DFT results

According to PBE+D3(BJ), HfPt2S5Te (space group Cm, #8) has a heat of formation of -0.71 eV per atom.